HSE06 on r²SCAN geometries gives Si-site Mg at the C core of the vacancy-type Frank partial dislocation in SiC in P63mc (4H, 1/4[0001] Burgers vector, ⟨11-20⟩ line, (0001) fault, lowest core configuration found, one defect per 12.3 Å of dislocation line) (remark: the same calculation in r2SCAN missed its lab check in Si; the clean core has a lower form, which was corrected for; the core shifts or is rebuilt, so it depends on the defects' spacing) a dislocation binding energy for a Fermi level 0.74 eV above the valence band maximum, positive if attractive of 4.25 eV and a dislocation binding energy for a Fermi level 2.27 eV above the valence band maximum, positive if attractive of 1.90 eV. r²SCAN predicts that interstitial Au at the perfect 60° dislocation in Si in Fd-3m (Burgers vector 1/2⟨110⟩, line along ⟨110⟩, glide plane (111), core structure: glide set, with a 5/7 ring and its core atoms paired along the line, one defect per 15.4 Å of line) (remark: this method missed its lab check) has a dislocation binding energy for a Fermi level 0.21 eV above the valence band maximum, positive if attractive of 1.91 eV and a dislocation binding energy for a Fermi level 0.34 eV above the valence band maximum, positive if attractive of 1.91 eV.